With MACE-MPA-0 (machine-learned potential), we obtain for ordered LiTa0.5Nb0.5O3 [Fm-3m, #225] (remark: without LO-TO splitting) a maximum zone-center phonon frequency (no LO-TO splitting) of 957 cm^-1. Calculations on Ag3NbSe4 [Ima2, #46] with DFT-PBEsol yield a volume of 25.3 Å3/atom. Calculations on TaPtSe4 [P2/m] with r2SCAN+D3(BJ) yield a ρ_calc of 8.439 g cm⁻³, a mean nearest-neighbour distance of 2.547 Å, a cell length a of 5.956 Å, a cell parameter along the b axis of 3.643 Å, a unit-cell parameter c of 6.275 Å and a β (conventional cell) of 90.23 °. With DFT-r2SCAN, we obtain for fct iron platinum (remark: doubtful: it includes the strain energy of another functional's geometry) an E − E(CsCl-type) of -157.1 meV/atom. With PBE+D3, we obtain for a 2D slab of stannous iodide (SnI2) an IP of 5.91 eV. With DFT-PBE, we obtain for CdZn5S6 [P3m1, #156] a CBM effective mass of 0.16 m_0. With DFT-r2SCAN, we obtain for TaVN2 [Imm2, #44] a volume of 9.8 Å3/atom. With SevenNet-l3i5 (machine-learned potential), we obtain for a 2D slab of GeSb2Se4 an average in-plane Young's modulus of the sheet of 54.85 N/m. Calculations on Ba2LaNbO6 [C2/m, #12] with SevenNet-0+D3(BJ) (machine-learned potential) yield a formation enthalpy of -3.09 eV per atom. Calculations on a 2D slab of CdTiCl6 with DFT-PBE yield a lowest Γ-point phonon frequency excluding acoustic modes (imaginary reported as negative) of 34.97 cm^-1. Experimentally, unstrained HfO2 (phase not stated) has a band gap of 5.6 eV. Calculations on polar orthorhombic hafnium(IV) oxide [Pca21, #29] (+1% [100] uniaxial strain, lateral dimensions fixed) with DFT-PBE yield a theoretical band gap of 4.36 eV. With PET-MAD-S 1.6+D3(BJ) (machine-learned potential), we obtain for tungsten(IV) oxide (WO2) [P63/mmc, #194] a VRH shear modulus G of 59.63 GPa, a Hill-averaged Young's modulus of 146.4 GPa, an elastic constant C11 of 463.3 GPa, an elastic constant C12 of 131.4 GPa, an elastic constant C13 of 1.73 GPa and an elastic constant C33 of 47.03 GPa.